Relaxed structures from a DFT study of a Si dangling bond (backed by three O) near the interface of SiO2 on Si(001) (model 3)

They can include metastable forms and reference structures, such as a clean host or a free molecule. Learned potentials proposed many of the starting structures, and made any amorphous part.

A reaction's end (H7O69SSi133, net moment 1 μB), relaxed in HSE06:
210
Lattice="10.8886 0 0 0 10.8886 0 0.5359 0.1607 30.0152" pbc="T T T"
O 2.825 8.195 0.17
O 8.323 2.72 0.268
Si 1.668 7.109 0.624
Si 3.945 9.317 0.641
Si 1.311 1.289 0.724
Si 4.417 4.131 0.655
Si 7.255 1.576 0.785
Si 9.443 3.784 0.848
Si 7.479 7.393 0.795
Si 9.171 9.118 0.758
Si 2.832 5.424 1.868
Si 2.84 0.031 1.987
Si 8.34 5.528 1.991
Si 0.108 8.217 1.99
Si 5.593 8.216 1.956
Si 5.687 2.784 2.072
Si 8.31 10.856 2.104
Si 0.054 2.615 2.179
Si 4.238 1.392 3.338
Si 1.499 4.088 3.327
Si 4.235 6.772 3.277
Si 6.996 4.173 3.415
Si 9.73 6.798 3.393
Si 1.47 9.573 3.367
Si 6.855 9.574 3.417
Si 9.639 1.274 3.529
Si 2.866 8.159 4.649
Si 2.866 2.744 4.699
Si 0.178 5.436 4.744
Si 5.569 5.476 4.733
Si 8.29 8.175 4.697
Si 5.545 0.049 4.771
Si 8.304 2.745 4.769
Si 0.154 10.855 4.826
Si 1.513 1.383 6.097
Si 6.926 1.399 6.116
Si 4.219 4.1 6.081
Si 9.693 4.082 6.104
Si 1.533 6.818 6.072
Si 6.94 6.831 6.088
Si 4.187 9.525 6.068
Si 9.639 9.501 6.116
Si 8.308 5.447 7.429
Si 0.14 8.148 7.436
Si 5.569 8.192 7.439
Si 2.848 10.889 7.442
Si 0.149 2.721 7.468
Si 5.571 2.753 7.456
Si 2.872 5.461 7.451
Si 8.294 10.904 7.453
Si 4.208 1.378 8.782
Si 9.66 1.365 8.828
Si 1.514 4.086 8.806
Si 6.952 4.099 8.809
Si 4.228 6.825 8.821
Si 9.676 6.789 8.792
Si 1.48 9.528 8.796
Si 6.919 9.555 8.808
Si 8.294 8.156 10.112
Si 2.878 2.73 10.163
Si 8.294 2.734 10.186
Si 11.032 5.429 10.152
Si 5.602 5.459 10.167
Si 2.844 8.188 10.169
Si 5.552 10.935 10.151
Si 11.023 10.878 10.171
Si 1.522 1.356 11.507
Si 6.882 1.4 11.54
Si 4.251 4.092 11.526
Si 9.68 4.091 11.535
Si 1.504 6.776 11.512
Si 6.967 6.818 11.523
Si 9.629 9.496 11.483
Si 4.193 9.591 11.513
Si 11.061 2.709 12.844
Si 10.961 8.091 12.822
Si 5.581 8.224 12.801
Si 8.22 10.84 12.798
Si 2.912 5.452 12.879
Si 8.324 5.456 12.906
Si 2.853 10.926 12.936
Si 5.565 2.777 12.973
Si 9.605 1.313 14.053
Si 1.433 9.44 14.118
Si 1.563 4.055 14.207
Si 4.282 6.894 14.19
Si 6.888 9.523 14.24
Si 6.97 4.161 14.326
Si 9.66 6.793 14.317
Si 4.203 1.413 14.365
Si 10.879 10.748 15.376
Si 8.382 2.676 15.506
Si 2.818 8.177 15.506
Si 11.104 5.389 15.564
Si 5.763 5.757 15.632
Si 8.248 8.182 15.632
Si 3.036 2.971 15.739
Si 5.587 10.907 15.653
O 1.048 0.864 16.119
Si 10.11 3.647 16.756
Si 4.21 4.627 16.84
Si 7.27 1.155 16.902
Si 1.787 6.561 16.869
Si 4.013 9.637 16.865
Si 9.391 9.748 16.885
Si 0.816 2.008 17.239
O 2.33 2.604 17.227
Si 6.903 7.116 17.248
O 3.008 5.607 17.397
O 8.347 10.909 17.407
H 3.106 10.568 17.59
O 5.016 4.009 18.109
H 9.69 4.045 18.111
O 6.752 2.005 18.195
O 1.056 7.198 18.175
O 9.986 8.985 18.21
Si 5.369 8.527 18.361
O 11.201 1.247 18.573
Si 6.299 3.403 18.865
O 7.543 4.452 18.91
O 9.545 6.437 18.943
Si 10.608 7.67 18.934
Si 7.975 6.014 19.134
O 6.009 9.781 19.228
O 4.72 7.517 19.489
Si 10.907 1.211 20.154
O 5.809 3.116 20.36
O 11.041 8.108 20.428
O 9.317 1.136 20.505
O 4.694 0.764 20.705
O 7.722 6.307 20.727
Si 5.661 10.364 20.704
O 0.687 10.739 20.742
O 0.641 2.559 20.753
O 3.237 2.894 21.028
Si 4.533 7.646 21.096
Si 4.714 2.301 21.212
O 1.599 4.918 21.418
Si 10.929 9.401 21.39
O 7.037 10.838 21.377
O 3.017 7.232 21.464
O 4.907 9.172 21.509
Si 8.593 0.207 21.629
Si 1.781 3.303 21.605
O 9.351 9.67 21.641
O 5.489 6.644 21.912
Si 6.977 6.084 22.156
Si 2.331 6.043 22.317
H 2.847 0.174 22.544
O 6.954 4.525 22.61
O 5.224 2.469 22.741
O 0.772 9.124 22.797
O 8.758 0.916 23.062
O 1.547 2.816 23.125
O 3.479 5.237 23.12
O 1.342 6.658 23.426
O 7.611 6.924 23.388
Si 6.196 3.46 23.576
H 1.968 3.284 23.852
Si 0.609 7.995 23.94
O 9.953 7.657 24.126
O 7.221 2.545 24.417
Si 8.108 1.198 24.503
O 5.323 4.298 24.652
Si 3.931 5.099 24.653
Si 8.539 7.189 24.685
H 1.941 0.58 24.863
O 7.209 10.803 24.949
O 2.744 4.221 25.332
O 4.097 6.553 25.318
S 3.079 10.891 25.285
O 1.181 8.489 25.354
O 9.338 1.462 25.517
O 8.71 5.811 25.531
O 7.979 8.369 25.657
O 5.47 8.812 25.75
Si 6.906 9.553 25.94
O 0.756 2.721 26.191
Si 4.548 7.651 26.416
Si 2.077 9.377 26.363
Si 2.035 3.598 26.643
Si 10.153 2.253 26.657
O 9.342 3.619 27.006
Si 8.959 5.199 27.008
O 3.226 8.4 26.985
O 3.115 2.672 27.394
O 5.31 4.155 27.442
O 6.934 10.186 27.439
O 1.099 9.979 27.504
O 1.62 4.822 27.596
O 5.364 6.834 27.56
O 10.17 6.037 27.714
O 5.373 1.454 27.772
O 7.595 5.394 27.842
O 10.35 1.188 27.869
Si 4.579 2.832 28.042
Si 6.015 5.457 28.121
Si 6.157 0.235 28.508
Si 0.568 5.547 28.576
Si 11.051 10.777 28.556
O 9.967 9.75 29.199
O 1.368 6.737 29.32
O 5.113 10.191 29.323
H 7.732 7.304 29.38
O 7.217 0.931 29.502
O 4.441 3.127 29.628
O 10.91 4.462 29.631
O 5.77 5.373 29.726
O 1.018 0.364 29.835
H 2.407 2.418 29.799
